Calculated properties

RPBE//rev-vdW-DF2 predicts that the reaction Si₃H₈* → SiH₃SiHSiH₃* + H* on Ni-terminated δ-Ni₂Si(100) (axes b < a < c) precovered with 2.9 PF₃ per nm² (slab cell with a surface area of 1.05 nm²) (remark: the layer rearranges into a higher form than its reference, and a lower one may exist; an adsorbate has partly split; it may split as it lands) has an activation barrier relative to the adsorbed reactant of 0.10 eV.
r2SCAN+rVV10//rev-vdW-DF2 predicts that the reaction TiCpCl3* → TiCpCl2* + Cl* on Si-terminated C54-TiSi2(111) precovered with 8.8 Si per nm² (slab cell with a surface area of 1.36 nm²) (remark: the same calculation in rev-vdW-DF2 missed its lab check on clean surfaces' barriers) has an activation barrier relative to the adsorbed reactant of 0.34 eV, an energy of the activated complex relative to the reactant in the gas phase of -0.25 eV and a change in apparent activation energy relative to the clean surface, both measured from the gas phase of -0.08 eV.
optB88-vdW//rev-vdW-DF2 gives the elementary step Hf(NH₂)F₃* → Hf(NH₂)F₂* + F* at the Hf/N-terminated (100) surface of HfN (remark: the same calculation in rev-vdW-DF2 missed its lab check) an activation barrier relative to the adsorbed reactant of 1.23 eV.
RPBE//rev-vdW-DF2 gives CH₃CH₂CH₃(ads) → CH₃CH₂CH₂(ads) + H(ads) on Al/Cu-terminated η2-CuAl(001) in the b < c < a axis setting (remark: the reactant is unbound in this method, so this means little) an activation barrier relative to the adsorbed reactant of 1.51 eV.
rev-vdW-DF2 gives the elementary step Si₃H₈* → SiH₃SiH₂SiH₂* + H* on NbSi₂(101̄2) (Si termination) with CH₃O pre-adsorbed at 7.8 per nm² (slab cell with a surface area of 1.53 nm²) (remark: this method missed its lab check on clean surfaces' barriers; the surface itself rearranges; an adsorbed state may be short-lived; it may split as it lands; the barrier may be too high, as the path starts above the reactants' lowest state; the layer rearranges into a higher form than its reference, and a lower one may exist) an activation barrier relative to the adsorbed reactant of 1.88 eV.
RPBE//rev-vdW-DF2 gives the reaction Ru(CH2CHCHCH2)(PhEt)* → Ru(PhEt)* + CH2CHCHCH2* on Ru(0001) precovered with 7.5 NH per nm² (1.59 nm² cell, PhEt: ethylbenzene) (remark: an adsorbate's ring lies on the surface, and has nearly left its metal; the layer has a lower arrangement that the search missed; the barrier may be far too high, as the path may not begin at the reactant's lowest pose; a lower path may have been missed; only an estimate, as no saddle converged; the reactant is unbound in this method, so this means little) an activation barrier relative to the adsorbed reactant of 1.24 eV.
optB88-vdW//rev-vdW-DF2 gives the reaction Si3H8* → SiH3SiH2* + SiH3* on Si-terminated CoSi2(111) precovered with 0.7 iPr-dad per nm² (1.49 nm² cell, iPr-dad: 1,4-diisopropyl-1,4-diazabutadiene) (remark: the same calculation in rev-vdW-DF2 missed its lab check on clean surfaces' barriers) an activation barrier relative to the adsorbed reactant of 0.95 eV, a reverse barrier height, Eb,rev, from products at infinite separation on the surface of 2.25 eV and an energy of the activated complex relative to the reactant in the gas phase of 0.12 eV.
RPBE//rev-vdW-DF2 predicts that the reaction Ir(EtCp)(cod)* → Ir(EtCp)* + cod* on Ir(211) precovered with 7.7 O per nm² (1.82 nm² cell, cod: 1,5-cyclooctadiene) has an activation barrier relative to the adsorbed reactant of 1.66 eV.